Simulation summary

At the DFT-HSE06 level, tetragonal CoCs2ClF5 [I4mm] (remark: doubtful: the cell and its end members may not have kept one structure) shows a mixing enthalpy with respect to Fm-3m Cs2CoF6 and Fm-3m Cs2CoCl6 of -32.23 meV per atom.